Calculated properties

At the r2SCAN-L level, orthorhombic Ti$_{3}$Pd$_{2}$PtGe$_{2}$Si (space group No. 38) shows an energy of mixing ΔE$_{mix}$ (reference states: Ti$_{3}$Pd$_{3}$Ge$_{2}$Si and Ti$_{3}$Pt$_{3}$Ge$_{2}$Si, both in space group P$\bar{6}$2m) of -4.694 meV per atom. At the DFT-r2SCAN level, orthorhombic Ti$_{3}$PdPt$_{2}$Ge$_{2}$Si (space group No. 38) shows an energy of mixing ΔE$_{mix}$ (reference states: Ti$_{3}$Pd$_{3}$Ge$_{2}$Si and Ti$_{3}$Pt$_{3}$Ge$_{2}$Si, both in space group P$\bar{6}$2m) of -5.226 meV per atom.